Computed values

Task: estimate the r2SCAN+DMFT at 600 K with a fixed double counting, paramagnetic result for hexagonal Zr₂Mn₃Ga (P6₃/mmc) (double counting: fixed, bands: r2scan, kelvin: 600).
Answer: DMFT gap in the paramagnetic phase 0.0 eV, ratio of the DMFT effective mass to the band mass 1.36, Sommerfeld coefficient γ per formula unit from DMFT 12.4 mJ/(mol K²), largest PM-state long-lived site magnetic moment along one axis calculated with DMFT 0.33 Bohr magnetons and largest equal-time local moment along one axis in DMFT 1.99 Bohr magnetons

Q: What does r2SCAN give for triclinic Mg₄HfTa₃O₁₀ (P1̄) (nonmagnetic calculation)?
A: The theoretical E_gap is 1.52 eV.

Q: What does r2SCAN give for rhombohedral Ru₂SiO₆ (R3̄)?
A: The atomic volume is 11.5 Å^3/atom.

Q: What does r2SCAN+rVV10 give for Cu3AsO4 (I-42m) (no spin)?
A: The D_calc is 5.79 g cm⁻³, the cohesive energy is 4.11 eV/atom and the total density of states (TDOS) at EF is 0.255 per eV per atom.

Q: What does r2SCAN give for orthorhombic ordered Ta₀.₂₅Nb₀.₇₅C (Cmmm)?
A: The D_calc is 9.39 g cm⁻³, the energy relative to the most stable decomposition products is 13 meV per atom, the cohesive energy is 7.87 eV/atom and the total density of states (TDOS) at EF is 0.33 per eV per atom.

Q: What does PBEsol give for orthorhombic TiTa₃O₈ (Immm)?
A: The largest local moment is 0.40 Bohr magnetons, the Js is 0.00 T, the absolute value of the spin polarization at EF is 0.00 % and the lowest energy among non-FM spin configurations, referenced to FM is -20 meV per magnetic atom.

Task: estimate the r2SCAN result for cubic NiPd₈Be₇ (Pm3̄m).
Answer: shear modulus 66.1 GPa and Young's modulus 178 GPa

Task: estimate the HSE06 result for orthorhombic NiTeO₃ (Pnma).
Answer: average altermagnetic splitting ⟨ΔE⟩ from HSE06 0.034 eV

Q: What does r2SCAN give for monoclinic MnMoO(PO₄) (C2/c)?
A: The theoretical E_gap is 1.35 eV.

Q: What does r2SCAN+rVV10 give for IrTaO5 (P-1)?
A: The largest local moment is 0.41 Bohr magnetons, the Js is 0.00 T and the lowest energy among non-FM spin configurations, referenced to FM is -15 meV per magnetic atom.

Q: What does r2SCAN give for orthorhombic VMnC (P2₁2₁2)?
A: The ΔEf is -0.29 eV/atom.

Q: What does r2SCAN+rVV10 fit to orders give for tetragonal ZnMn₃Te₄ (P4/nmm) (transition: Néel)?
A: The mean-field Néel temperature T_N from energy mapping is 1213 K, the paramagnetic Curie temperature θp by total-energy mapping of magnetic orders is -2138 K, the spin-wave bandwidth (total-energy mapping method) is 125 meV and the magnon velocity vm by energy-mapping analysis is 37.2 km s⁻¹.